- ZrHf5C6 in C2/m: r2SCAN meta-GGA density 11.65 g/cm³, mean distance to the nearest neighbour 2.316 Å, lattice constant a 10.39 Å, lattice constant b 4.646 Å, lattice constant c 6.573 Å, β of the conventional cell 108.4 °